LuAlF6 (space group Imma) by r²SCAN → calculated bandgap energy 7.50 eV